Calculated properties

compound & symmetry & functional & remark & result \\
\hline
BiSrBS₄ & C2/m & r²SCAN + spin-orbit coupling & - & intrinsic electrical conductivity divided by the relaxation time at 900 K 0.00043 ×10¹⁸ per Ω m s \\
SnCa₃H₂ & Cmcm & r²SCAN + spin-orbit coupling & The undoped crystal's own electrons and holes change the coefficient by 10 μV/K or more up to 10¹⁹ per cm³ at 600 K and up to 10²⁰ at 900 K, and the second set's often at heavier doping and lower temperature too. Those values, of which some even have their sign reversed, hang on the gap, and on giving electrons and holes the same relaxation time. r2SCAN usually makes a gap too narrow. HSE06 gives these bands a gap of 0.51 eV & intrinsic σ/τ along c at room temperature 0.0022 ×10¹⁸ per Ω m s; intrinsic σ/τ along c at 600 K 0.23 ×10¹⁸ per Ω m s; intrinsic σ/τ along c at 900 K 1.5 ×10¹⁸ per Ω m s \\